Calculated properties

AM05 run on InIrO₄ (P2/c, monoclinic), neutral In antisite on the Ir site (In_Ir), 24-atom simulation cell finished: density of states within about 0.4 eV of the Fermi level = 0.582 states/eV per atom
r2SCAN-L run on Ga₂InMg₉ (P4/mmm, tetragonal), Si dopant on a Ga site (Si_Ga), substituted fraction x = 1/8 finished: density of states within about 0.4 eV of the Fermi level = 0.393 states/eV per atom
SCAN+rVV10 run on Sc3Ag3InSe8 (R-3m) finished: density of states within about 0.4 eV of the Fermi level = 0.426 states/eV per atom
OFR2 run on Sn₂AlY (P4/mmm, tetragonal), neutral Y antisite on the Al site (Y_Al), 32-atom simulation cell finished: density of states within about 0.4 eV of the Fermi level = 0.468 states/eV per atom
r2SCAN+SOC run on AlTa₄Ge (I422, tetragonal), Bi dopant on a Ge site (Bi_Ge), substituted fraction x = 1/4 finished: density of states within about 0.4 eV of the Fermi level = 0.541 states/eV per atom
PBEsol run on Co₁₂Mo₂TaTi (P6̄m2, hexagonal) finished: density of states within about 0.4 eV of the Fermi level = 1.004 states/eV per atom
TM run on CsCl-type ruthenium monoaluminide, Pt dopant on an Al site (Pt_Al), substituted fraction x = 1/16 finished: density of states within about 0.4 eV of the Fermi level = 0.791 states/eV per atom
r2SCAN+rVV10 run on Ni₄MnY (F4̄3m, cubic), Zr dopant on an Y site (Zr_Y), substituted fraction x = 1/4 finished: density of states within about 0.4 eV of the Fermi level = 0.712 states/eV per atom, spin polarisation near the Fermi level = -46.11 %, net spin moment of the cell = 21.7 μB, largest spin moment on one atom = 4.153 μB
PBEsol run on La₂Ca₄As₃O₂ (I4/mmm, tetragonal), neutral interstitial H atom (Hᵢ), 44-atom simulation cell (remark: doubtful) finished: density of states within about 0.4 eV of the Fermi level = 0.216 states/eV per atom
LDA run on nickel disilicide (NiSi₂) (Fm3̄m, cubic), Sc dopant on a Ni site (Sc_Ni), substituted fraction x = 1/8 finished: density of states within about 0.4 eV of the Fermi level = 0.334 states/eV per atom
rVV10 run on W₂Nb₂STe₇ (P3m1, trigonal), neutral interstitial Li atom (Liᵢ), 36-atom simulation cell finished: density of states within about 0.4 eV of the Fermi level = 0.484 states/eV per atom
HSE06 run on Au₃Ni (C2/m, monoclinic), Zn dopant on a Ni site (Zn_Ni), substituted fraction x = 1/8 finished: density of states within about 0.4 eV of the Fermi level = 0.321 states/eV per atom
HSE06 run on In₂Ti₅Sb (I4/mmm, tetragonal), neutral Sb antisite on the Ti site (Sb_Ti) (next to 4 Sb and 8 Ti), 32-atom simulation cell finished: density of states within about 0.4 eV of the Fermi level = 0.485 states/eV per atom
PBEsol run on Hf₆CN₂ (P3̄1m, trigonal), neutral N vacancy (V_N), 27-atom simulation cell finished: density of states within about 0.4 eV of the Fermi level = 0.732 states/eV per atom
r2SCAN+D3(BJ) run on TaTi2Sn2Se10 (P3m1), neutral Ti vacancy (site 1 of 2), 45-atom cell finished: density of states within about 0.4 eV of the Fermi level = 0.251 states/eV per atom
rVV10 run on Sb₂AsS₂ (C2/m, monoclinic), C dopant on an As site (C_As), substituted fraction x = 1/6 finished: density of states within about 0.4 eV of the Fermi level = 0.130 states/eV per atom